Calculated properties

compound & space group & case & theory & result \\
\hline
Ni$_{2}$Sb$_{3}$Te & #6 & - & r2SCAN+rVV10 & volume 21 Å³/atom \\
CaGaGe & #194 & wavelength: 555, thickness: 200 & PBEsol, from the optical spectrum & plasma energy of the free electrons 2.35 eV \\
ScInS$_{3}$ & #36 & - & r2SCAN+rVV10 & shear modulus 20 GPa; Young's modulus 51 GPa \\
Ca$_{4}$Se$_{3}$ & #166 & - & r2SCAN meta-GGA & density 3.25 g/cm³; energy above competing phases 47 meV/atom; cohesive energy 4.22 eV/atom; states at Fermi level 0.13 per eV per atom \\
hexagonal FeGe & - & gap: HSE06 & r2SCAN, with independent particles & thickness for an optical density of 3 at 193 nm 43 nm; film's refractive index n at 193 nm 1.63; film's extinction coefficient k at 193 nm 2.49 \\
ZrNb$_{2}$O$_{6}$ & #136 & - & r2SCAN meta-GGA & energy of formation -3.0 eV/atom \\
Sc$_{4}$HfN$_{4}$ & #87 & - & r2SCAN meta-GGA & net moment 0.0 μB/atom \\
HgTeO$_{3}$ & #2 & gap: HSE06, wavelength: 589, thickness: 500 & r2SCAN with independent particles and HSE06's gap, at 589 nm & refractive index at 589 nm, if that lies below the direct gap 2.21; birefringence at 589 nm, if that lies below the direct gap 0.048 \\
beta-MgMoO$_{4}$ & #12 & - & r2SCAN meta-GGA & bulk modulus 94 GPa \\
CdPt$_{3}$O$_{6}$ & #65 & - & r2SCAN meta-GGA & lattice thermal conductivity in its best direction at 300 K by the Boltzmann equation in r2SCAN 52.10 W/(m K) \\
Ag2CuPO4 & P1 & - & HSE06 hybrid DFT & computed least direct gap 2.24 eV; computed band gap with spin-orbit coupling 1.71 eV; density 5.78 g/cm³; energy above competing phases 91 meV/atom \\
Ba$_{4}$SrO$_{5}$ & #87 & - & r2SCAN meta-GGA & bulk modulus 78 GPa \\
Au$_{4}$InSb$_{3}$ & #65 & - & r2SCAN+rVV10 & resistivity times mean free path 9.9 10⁻¹⁶ Ω m²; resistivity times mean free path, along the best axis 9.0 10⁻¹⁶ Ω m²; resistivity times mean free path, along the worst axis 10.5 10⁻¹⁶ Ω m²; spin polarisation of the current, negative for the minority spin 0.00 % \\
Hf2AlSi2 & P4/mbm & - & r2SCAN, intrinsic part, bands filled at 300 K & spin Hall conductivity in r2SCAN -467 ħ/e S/cm; spin Hall conductivity in r2SCAN with the spin along its own flow 332 ħ/e S/cm \\
kesterite Ag2ZnGeS4 & I-4 & - & r2SCAN, at 300 K with vibrations & volume at 300 K with vibrations by r2SCAN 21.66 Å³ per atom \\
Sr$_{3}$(BO$_{3}$)P & #194 & - & r2SCAN meta-GGA & lattice thermal conductivity along a at 300 K by the Boltzmann equation in r2SCAN 3.06 W/(m K); lattice thermal conductivity along b at 300 K by the Boltzmann equation in r2SCAN 3.06 W/(m K); lattice thermal conductivity along c at 300 K by the Boltzmann equation in r2SCAN 2.93 W/(m K); free path beyond which half of the heat is carried at 300 K by the Boltzmann equation in r2SCAN 41.4 nm; mean lattice thermal conductivity with one isotope of each element at 300 K by the Boltzmann equation in r2SCAN 3.06 W/(m K); share of the heat-carrying phonons' scattering that is by four-phonon collisions at 300 K by the Boltzmann equation in r2SCAN 6.7 % \\